DFT results

DFT (PBEsol) predicts that a (110)-oriented surface of GeSiTi in F222 (4.2 Å film) has a mean distance to the nearest neighbour of 2.501 Å, a distance between the film's outermost nuclei of 3.218 Å and a shortest distance between two atoms of 2.494 Å.
DFT (r2SCAN) gives a Ga substitutional on Al (Ga_{Al}) in vanadium aluminum carbide MAX phase in P6₃/mmc (1 in 8) a lattice constant a of 2.887 Å, a lattice constant c of 13.09 Å, a mean distance from the doped site to its 12 nearest neighbours of 2.797 Å and a change in volume per atom of -0.064 %.
Experiment gives SiO2 (quartz, P3121) a mean surface energy of 0.78 J/m² (powder). SevenNet-0 (machine-learned potential) gives the (0001) surface of alpha-quartz SiO2 in P3121 (12.7 Å film) a surface energy of 2.20 J/m².
SevenNet-l3i5+D3(BJ) (machine-learned potential) predicts that ordered Hf₀.₅Zr₀.₅S₂ in P2/m has a volume of 21.9 Å³ per atom.
Experimentally, SnO2 (P42/mnm) has a formation enthalpy of -579 kJ/mol, or -2 eV/atom (298 K). DFT (r2SCAN) gives tin dioxide (SnO₂) in P4₂/nmc (remark: doubtful: it includes the strain energy of another functional's geometry) a formation energy of -1.68 eV per atom.
DFT (PBEsol) predicts that the (100) surface of Sc3Al2N5 in C2/m (13.2 Å film) has a computed smallest direct gap of 0.968 eV.
Experimentally, bulk Sn (α (gray tin)) has a band gap of 0.0 eV. PBE+SOC gives a (0001)-oriented surface of hexagonal diamond tin in P6₃/mmc (18.9 Å film, hydrogen-capped) a computed band gap of 0.00 eV.
rev-vdW-DF2 gives a neutral Se vacancy (V_{Se}) in MoSeTe in P6̄m2 (24-atom cell) a computed gap between filled and empty levels of 0.036 eV.
CHGNet 0.3.0 (machine-learned potential) gives a (110)-oriented surface of L10-ordered GaMn (3.8 Å film) a surface energy of 0.80 J/m².
WC predicts that ordered In₀.₅Ga₀.₅As in P3m1 has a computed gap between filled and empty levels of 0.000 eV.
hybrid DFT (HSE06) gives CrF₆K₂Mg in I4/mmm a computed band gap of 4.42 eV.
DFT (PBE) predicts that Pb substituting for In in CuPt-ordered InAlP2 in R3m (1 in 7) has a substitution energy of 1.63 eV.